At the a collision-limit estimate on CCSD(T)//PBE0-D3(BJ) level, the gas-phase reaction [InCl2(OEt)]2 → 2 InCl2(OEt) (remark: not checked against measurements) shows a log10 of an upper bound on the high-pressure rate constant in s⁻¹ (200 °C) of -7.0, a log10 of an upper bound on the high-pressure rate constant in s⁻¹ (300 °C) of -2.2 and a log10 of an upper bound on the high-pressure rate constant in s⁻¹ (400 °C) of 1.2.

At the HSE06 ΔSCF on r2SCAN+rVV10 geometries level, a surface O atom (bonded to 2 H and Hf; 0.2 Å above the adsorbate-free surface's top heavy atom) beside intact adsorbed HfI4 on HfO₂(1̄11) (monoclinic, hydroxylated, 2.3 terminal OH nm⁻² + 2.3 bridging OH nm⁻²) (areal coverage of 0.76 per square nanometer) (remark: its lab check passed, but had no case like this; at best metastable, as a reacted form is lower; a bond of the surface opens) shows a core-level O 1s binding energy (from the vacuum level of the adsorbate-free surface, calibrated to one measured line) of 539.34 eV and a core-level O 1s binding-energy shift (relative to the substrate's own line) of 4.14 eV.